When the (111) surface of NaLi2Bi in Fm-3m is calculated with r2SCAN+rVV10, the ionization energy is 2.58 eV. When the (100) face of Ga2Al4O9 (gallium aluminum oxide) in C2/m is calculated with r2SCAN, the ionization energy is 7.10 eV.